The reaction H* + H* → H2(g) (recombinative desorption) at the two atoms of the upper terrace's last dimer (Si-H and Si-H) on otherwise clean Si(001)-(2×1) with rebonded SB step edges (slab model with a 4.73 nm² lateral cell) was studied in transition-state theory on HSE06-D3(BJ)//r²SCAN+rVV10 (remark: r2SCAN+rVV10 missed its lab check on barriers; the steps were kept buckled, though a level form with spins is lower in some methods), where its log10[k(400 °C)/s⁻¹] equals -3.9, its log10[k(600 °C)/s⁻¹] equals 0.1, its log10[k(800 °C)/s⁻¹] equals 2.7 and its log10[k(1000 °C)/s⁻¹] equals 4.4. Within transition-state theory on rev-vdW-DF2//r²SCAN+rVV10, the reaction Si2H6(g) + H* → SiH3* + SiH4(g) (exchange with a surface group; the molecule's Si atom gives one of its own H atoms to the leaving group, and takes the surface's) at a surface Ge atom next to Si on (2×1) phase of H-covered Si(001) (slab model with a 2.36 nm² lateral cell) (remark: not checked against measurements; a higher saddle may lie on the way) is found to have a log10 of the rate coefficient in s⁻¹ for crossing the barrier out of the adsorbed state at 800 °C of 5.1. The reaction O-H* + HfCl4 → O-HfCl3* + HCl (first ligand exchange) on germanium (100)-(2×1) surface passivated with one OH and one H per dimer, OH groups in a line on one side of the dimer row (slab model with a 1.28 nm² lateral cell) was studied in transition-state theory on HSE06-D3(BJ)//r²SCAN+rVV10 (remark: r2SCAN+rVV10 missed its lab check on barriers), where its log10 of the rate coefficient in s⁻¹ for crossing the barrier out of the adsorbed state at 100 °C equals 2.0, its log10 of the rate coefficient in s⁻¹ for crossing the barrier out of the adsorbed state at 200 °C equals 4.4, its log10 of the rate coefficient in s⁻¹ for crossing the barrier out of the adsorbed state at 300 °C equals 5.9 and its log10 of the rate coefficient in s⁻¹ for crossing the barrier out of the adsorbed state at 400 °C equals 6.9. Within transition-state theory on HSE06-D3(BJ)//r²SCAN+rVV10, the reaction (O)2Hf(NEtMe)2* + H2O → (O)2Hf(NEtMe)(OH)* + HNEtMe (co-reactant's ligand exchange; following O-H* + Hf(NEtMe)4 → O-Hf(NEtMe)3* + HNEtMe and then O-H* + O-Hf(NEtMe)3* → (O)2Hf(NEtMe)2* + HNEtMe; the grafted Hf is bonded to two O of the surface) on amorphous SiO$_2$ with 4.1 OH/nm² (slab model with a 1.45 nm² lateral cell) (remark: r2SCAN+rVV10 missed its lab check on barriers; one patch of a glass that a learned potential made; the products lie above the transition state; the reference surface relaxed to a lower form) is found to have a log10 of the rate coefficient in s⁻¹ for crossing the barrier out of the adsorbed state at 100 °C of 10.9, a log10 of the rate coefficient in s⁻¹ for crossing the barrier out of the adsorbed state at 200 °C of 11.2, a log10 of the rate coefficient in s⁻¹ for crossing the barrier out of the adsorbed state at 300 °C of 11.4 and a log10 of the rate coefficient in s⁻¹ for crossing the barrier out of the adsorbed state at 400 °C of 11.6. Within transition-state theory on rev-vdW-DF2//r²SCAN+rVV10, the reaction O-H* + O-HfCl3* → (O)2HfCl2* + HCl (later ligand exchange; following O-H* + HfCl4 → O-HfCl3* + HCl; the grafted Hf is bonded to two O and one OH of the surface) on hydroxylated monoclinic ZrO$_2$(001) surface with a bridging OH density of 7.5 nm⁻² (slab model with a 1.07 nm² lateral cell) (remark: r2SCAN+rVV10 missed its lab check on barriers; a lower path may exist; the products lie above the transition state; the saddle may be that of another motion) is found to have a log10[k(100 °C)/s⁻¹] of -9.9, a log10[k(200 °C)/s⁻¹] of -5.0, a log10[k(300 °C)/s⁻¹] of -1.7 and a log10[k(400 °C)/s⁻¹] of 0.6. Within transition-state theory on rev-vdW-DF2//r²SCAN+rVV10, the reaction Cl* + H* → HCl(g) (recombinative desorption) at an atom of a step's edge and a top atom bonded to it (Si-Cl and C-H) on otherwise H-terminated 4H-SiC(000-1) with bilayer steps (slab model with a 2.62 nm² lateral cell) (remark: r2SCAN+rVV10 missed its lab check on barriers; the products lie above the transition state; the saddle may be that of another motion) is found to have a log10[k(1100 °C)/s⁻¹] of 2.7, a log10[k(1350 °C)/s⁻¹] of 4.6 and a log10[k(1600 °C)/s⁻¹] of 6.1.